Simulation summary

| compound | space group | theory | E$_f$ [eV atom⁻¹] |
|---|---|---|---|
| trigonal HfNbInC | P$\bar{3}$m1 | OFR2 | -0.69 |